First-principles data

- (0001)-oriented α-Al2O3 with its surface hydroxylated to 15.3 bridging OH per nm², surface O atom (bonded to 2 Al, and to Ga of the adsorbate; level with the adsorbate-free surface's top heavy atom; one of 2 alike) beside the adsorbed product of the step O-H* + O-GaMe2* → (O)2GaMe* + CH4 (earlier: GaMe3 binds at O-H and loses Me as CH4), coverage 0.73 × 10¹⁴ cm⁻²: r2SCAN+rVV10 (remark: the product may have lower forms) distance from O to its nearest bonded Al neighbour 1.78 angstrom, length of the longest oxygen–aluminum bond 1.88 angstrom, length of the O-Ga bond to the adsorbed species 1.80 angstrom